Q: What does LC-ωPBE-D3(BJ)/SMD//B3LYP-D4 with no outer waters give for the aqueous conversion of [Cu(N2H4)(H2O)5]²⁺ (octahedral, doublet, ligand bound by 1 amine N) to [Cu(N2H4)(H2O)4]²⁺ (square pyramidal, doublet, ligand bound by 1 amine N) (balanced by liquid water; ligand, in any protonation state: hydrazine) (remark: not checked against measurements)?
A: The Gibbs energy change under standard-state conditions at 25 °C is -2.6 kJ mol⁻¹.

Q: What does ωB97M-V/SMD//B3LYP-D4 with no outer waters give for the aqueous conversion of [VO(O2)(H2O)4]⁺ (distorted pentagonal bipyramidal, singlet, ligand bound by 2 O) to [VO(O2)(H2O)3]⁺ (pentagonal pyramidal, singlet, ligand bound by 2 O) (balanced by liquid water; ligand, in any protonation state: peroxide) (remark: not checked against measurements)?
A: The Gibbs energy change under standard-state conditions at 25 °C is 20.4 kJ mol⁻¹.

Q: What does ωB97M-V/SMD//B3LYP-D4 with no outer waters give for the aqueous conversion of [Ta(H3SiO4)2(OH)3(H2O)] (distorted octahedral, singlet, ligand bound by 2 O, protonated at O ×6) to [Ta(H3SiO4)2(OH)3] (trigonal bipyramidal, singlet, ligand bound by 2 O, protonated at O ×6) (balanced by liquid water; ligand, in any protonation state: silicate) (remark: not checked against measurements)?
A: The Gibbs energy change under standard-state conditions at 25 °C is 22.9 kJ mol⁻¹.

Q: What does ωB97M-V/SMD//B3LYP-D4 with 12 explicit outer waters and a learned potential's vibrations give for the aqueous conversion of [GeF3(OH)2]⁻ (trigonal bipyramidal, singlet) to [GeF3(OH)2(H2O)]⁻ (octahedral, singlet) (equation balanced using liquid H2O) (remark: not checked against measurements; unsure by about 10 kJ/mol)?
A: The Gibbs energy change under standard-state conditions at 25 °C is 3.0 kJ mol⁻¹.

Task: estimate the LC-ωPBE-D3(BJ)/SMD//B3LYP-D4 with no outer waters result for the aqueous conversion of [Cu(C6H15NO3)(H2O)]⁺ (roughly tetrahedral, singlet, ligand bound by 2 alcohol OH and 1 amine N, protonated at alcohol O and coordinated alcohol O ×2) to [Cu(C6H15NO3)]⁺ (tetrahedral, singlet, ligand bound by 3 alcohol OH and 1 amine N, protonated at coordinated alcohol O ×3) (balanced by liquid water; ligand, in any protonation state: triethanolamine) (remark: not checked against measurements).
Answer: Gibbs energy change under standard-state conditions at 25 °C 13.3 kJ mol⁻¹

Task: estimate the ωB97M-V/SMD//B3LYP-D4 with no outer waters result for the aqueous conversion of [Zr(NO3)(OH)(H2O)5]²⁺ (dodecahedral, singlet, ligand bound by 2 O) to [Zr(NO3)(OH)(H2O)4]²⁺ (pentagonal bipyramidal, singlet, ligand bound by 2 O) (balanced by liquid water; ligand, in any protonation state: nitrate) (remark: not checked against measurements).
Answer: Gibbs energy change under standard-state conditions at 25 °C 1.4 kJ mol⁻¹

Q: What does ωB97M-V/SMD//B3LYP-D4 with no outer waters give for the aqueous conversion of [Cu(C3H2O4)2(H2O)]³⁻ (T-shaped, singlet, ligand bound by 2 carboxyl O) to [Cu(C3H2O4)2]³⁻ (tetrahedral, singlet, ligand bound by 4 carboxyl O) (balanced by liquid water; ligand, in any protonation state: malonate) (remark: not checked against measurements)?
A: The Gibbs energy change under standard-state conditions at 25 °C is -6.2 kJ mol⁻¹.

Task: estimate the PBE0-D3(BJ)/SMD//B3LYP-D4 with no outer waters result for the reaction [Hf(OH)4(H2O)2] (distorted octahedral, S = 0) → [Hf(OH)4(H2O)] (trigonal bipyramidal, S = 0) in water (equation balanced using liquid H2O) (remark: not checked against measurements).
Answer: Gibbs energy change under standard-state conditions at 25 °C 4.7 kJ mol⁻¹

Q: What does r2SCAN-D4/SMD//B3LYP-D4 with no outer waters give for the aqueous conversion of [Fe(C6H4O2)2(H2O)2]⁻ (distorted octahedral, sextet, ligand bound by 4 phenolic O) to [Fe(C6H4O2)2(H2O)]⁻ (trigonal bipyramidal, sextet, ligand bound by 4 phenolic O) (balanced by liquid water; ligand, in any protonation state: catecholate) (remark: not checked against measurements)?
A: The Gibbs energy change under standard-state conditions at 25 °C is 9.4 kJ mol⁻¹.

Q: What does PBE0-D3(BJ)/SMD//B3LYP-D4 with no outer waters give for the aqueous conversion of [Si(C6H4O2)2(OH)]⁻ (trigonal bipyramidal, singlet, ligand bound by 4 phenolic O) to [Si(C6H4O2)(C6H5O2)(OH)2]⁻ (trigonal bipyramidal, singlet, ligand bound by 3 phenolic O, protonated at phenolic O) (balanced by liquid water; ligand, in any protonation state: catecholate) (remark: not checked against measurements)?
A: The Gibbs energy change under standard-state conditions at 25 °C is 28.3 kJ mol⁻¹.

Task: estimate the PBE0-D3(BJ)/SMD//B3LYP-D4 with no outer waters result for the aqueous conversion of [In(C6H8N3O2)(H2O)3]²⁺ (octahedral, singlet, ligand bound by 1 amine N, 1 carboxyl O and 1 ring N, protonated at ring N) to [In(C6H8N3O2)(H2O)4]²⁺ (pentagonal bipyramidal, singlet, ligand bound by 1 amine N, 1 carboxyl O and 1 ring N, protonated at ring N) (balanced by liquid water; ligand, in any protonation state: L-histidinate) (remark: not checked against measurements).
Answer: Gibbs energy change under standard-state conditions at 25 °C 18.6 kJ mol⁻¹

Q: What does r2SCAN-D4/SMD//B3LYP-D4 with no outer waters give for the aqueous conversion of C4H5O6⁻ (singlet, protonated at alcohol O ×2 and carboxyl O) to C4H5O6⁻ (singlet, closed by a hydrogen bond from an acidic OH to another of its oxygens, protonated at alcohol O ×2 and carboxyl O) (ligand, in any protonation state: L-tartrate) (remark: not checked against measurements)?
A: The Gibbs energy change under standard-state conditions at 25 °C is -18.7 kJ mol⁻¹.

Q: What does ωB97M-V/SMD//B3LYP-D4 with no outer waters give for the aqueous conversion of [In(C6H6O7)(H2O)4]⁺ (pentagonal bipyramidal, singlet, ligand bound by 1 alcohol OH and 2 carboxyl O, protonated at carboxyl O and coordinated alcohol O) to [In(C6H6O7)(H2O)6]⁺ (pentagonal bipyramidal, singlet, ligand bound by 1 carboxyl O, protonated at alcohol O and carboxyl O) (balanced by liquid water; ligand, in any protonation state: citrate) (remark: not checked against measurements)?
A: The Gibbs energy change under standard-state conditions at 25 °C is 23.1 kJ mol⁻¹.

Task: estimate the LC-ωPBE-D3(BJ)/SMD//B3LYP-D4 with no outer waters result for the aqueous conversion of [SbCl3(OH)]⁻ (seesaw, singlet) to [SbCl3(OH)(H2O)]⁻ (square pyramidal, singlet) (balanced by liquid water) (remark: not checked against measurements).
Answer: Gibbs energy change under standard-state conditions at 25 °C 13.9 kJ mol⁻¹

Q: What does LC-ωPBE-D3(BJ)/SMD//B3LYP-D4 with no outer waters give for the aqueous conversion of [Mg(C2H4NO2)(H2O)4]⁺ (octahedral, singlet, ligand bound by 1 amine N and 1 carboxyl O) to [Mg(C2H4NO2)(H2O)3]⁺ (trigonal bipyramidal, singlet, ligand bound by 1 amine N and 1 carboxyl O) (balanced by liquid water; ligand, in any protonation state: glycinate) (remark: not checked against measurements)?
A: The Gibbs energy change under standard-state conditions at 25 °C is 10.6 kJ mol⁻¹.

Q: What does ωB97M-V/SMD//B3LYP-D4 with no outer waters give for the aqueous conversion of [Ni(NH3)3(H2O)3]²⁺ (octahedral, triplet) to [Ni(NH3)3(H2O)2]²⁺ (square pyramidal, triplet) (equation balanced using liquid H2O) (remark: not checked against measurements)?
A: The Gibbs energy change under standard-state conditions at 25 °C is 22.2 kJ mol⁻¹.

Q: What does PBE0-D3(BJ)/SMD//B3LYP-D4 with no outer waters give for the aqueous conversion of [In(HO2)(H2O)5]²⁺ (octahedral, singlet, ligand bound by 1 O, protonated at O) to [In(HO2)(H2O)6]²⁺ (capped octahedral, singlet, ligand bound by 1 O, protonated at O) (balanced by liquid water; ligand, in any protonation state: peroxide) (remark: not checked against measurements)?
A: The Gibbs energy change under standard-state conditions at 25 °C is 19.8 kJ mol⁻¹.

Task: estimate the ωB97M-V/SMD//B3LYP-D4 with no outer waters result for the aqueous conversion of [Co(C3H6NO2)(H2O)4]⁺ (octahedral, quartet, ligand bound by 1 amine N and 1 carboxyl O) to [Co(C3H6NO2)(H2O)3]⁺ (trigonal bipyramidal, quartet, ligand bound by 1 amine N and 1 carboxyl O) (balanced by liquid water; ligand, in any protonation state: L-alaninate) (remark: not checked against measurements).
Answer: Gibbs energy change under standard-state conditions at 25 °C 18.2 kJ mol⁻¹

Q: What does LC-ωPBE-D3(BJ)/SMD//B3LYP-D4 with no outer waters give for the aqueous conversion of [TiF2(H2O)4]²⁺ (octahedral, singlet) to [TiF2(H2O)5]²⁺ (pentagonal bipyramidal, singlet) (balanced by liquid water) (remark: not checked against measurements)?
A: The Gibbs energy change under standard-state conditions at 25 °C is 32.6 kJ mol⁻¹.

Task: estimate the ωB97M-V/SMD//B3LYP-D4 with 12 explicit outer waters and a learned potential's vibrations result for the aqueous conversion of [HfCl(OH)2(H2O)4]⁺ (pentagonal bipyramidal, singlet) to [HfCl(OH)2(H2O)5]⁺ (dodecahedral, singlet) (equation balanced using liquid H2O) (remark: not checked against measurements; unsure by about 10 kJ/mol).
Answer: Gibbs energy change under standard-state conditions at 25 °C 28.0 kJ mol⁻¹

Q: What does r2SCAN-D4/SMD//B3LYP-D4 with no outer waters give for the aqueous conversion of [InF2(H2O)4]⁺ (octahedral, singlet) to [InF2(H2O)5]⁺ (pentagonal bipyramidal, singlet) (equation balanced using liquid H2O) (remark: not checked against measurements; a structure keeps a stray imaginary mode)?
A: The Gibbs energy change under standard-state conditions at 25 °C is 13.5 kJ mol⁻¹.

Task: estimate the LC-ωPBE-D3(BJ)/SMD//B3LYP-D4 with no outer waters result for the aqueous conversion of [Ta(O2)2(OH)(H2O)3] (distorted dodecahedral, singlet, ligand bound by 4 O) to [Ta(HO2)(O2)(OH)2(H2O)] (pentagonal bipyramidal, singlet, ligand bound by 3 O and 1 OH, protonated at coordinated O) (balanced by liquid water; ligand, in any protonation state: peroxide) (remark: not checked against measurements).
Answer: Gibbs energy change under standard-state conditions at 25 °C -2.6 kJ mol⁻¹

Task: estimate the PBE0-D3(BJ)/SMD//B3LYP-D4 with no outer waters result for the aqueous conversion of [CeCl2(H2O)7]⁺ (capped square antiprismatic, doublet) to [CeCl2(H2O)6]⁺ (square antiprismatic, doublet) (equation balanced using liquid H2O) (remark: not checked against measurements).
Answer: Gibbs energy change under standard-state conditions at 25 °C -1.6 kJ mol⁻¹

Task: estimate the ωB97M-V/SMD//B3LYP-D4 with no outer waters result for the aqueous conversion of [Ni(C2H4N4)(OH)(H2O)4]⁺ (octahedral, triplet, ligand bound by 1 ring N, protonated at ring N) to [Ni(C2H3N4)(H2O)5]⁺ (octahedral, triplet, ligand bound by 1 ring N) (balanced by liquid water; ligand, in any protonation state: 3-amino-1,2,4-triazole) (remark: not checked against measurements).
Answer: Gibbs energy change under standard-state conditions at 25 °C -2.5 kJ mol⁻¹